| Formula | Space group | Case | Functional | Remark | Result |
|---|---|---|---|---|---|
| VRh6Ga | P4/mmm | neutral rhodium monovacancy (next to 2 Ga, 8 Rh and 2 V), 32-atom supercell | optB88-vdW | - | density of states within about 0.4 eV of the Fermi level 0.944 states/eV per atom |
| BaRh3B2 | P6/mmm | rhodium-site iron, 1 in every 18 substituted | vdW-DF2 | - | density of states within about 0.4 eV of the Fermi level 0.328 states/eV per atom |
| TiNbCo8Al2 | P3m1 | neutral cobalt on the aluminum site (next to 3 Al, 12 Co and 1 Ti), 36-atom supercell | PBEsol | - | density of states within about 0.4 eV of the Fermi level 1.293 states/eV per atom; spin polarisation near the Fermi level -19.95 %; net spin moment of the cell 15.01 μB; largest spin moment on one atom 1.392 μB |
| ScPd5In2 | I4/mmm | neutral In vacancy, 32-atom cell | r2SCAN | - | density of states within about 0.4 eV of the Fermi level 0.368 states/eV per atom |
| Pt4SSe6Te | Cm | - | LDA | doubtful | density of states within about 0.4 eV of the Fermi level 0.262 states/eV per atom |
| V2NiAu | P4/mmm | neutral vanadium monovacancy, 32-atom supercell | r2SCAN | - | density of states within about 0.4 eV of the Fermi level 0.976 states/eV per atom |
| W3CoB3 | Cmcm | neutral native boron interstitial, 42-atom supercell | BEEF-vdW | - | density of states within about 0.4 eV of the Fermi level 0.391 states/eV per atom |
| Ca2ZnNAs | P4/mmm | - | PBEsol | - | density of states within about 0.4 eV of the Fermi level 0.108 states/eV per atom; shear modulus (Hill average) 55.32 GPa; Young's modulus (Hill average) 134.0 GPa; elastic constant C11 149.5 GPa; elastic constant C12 21.03 GPa; elastic constant C13 46.58 GPa |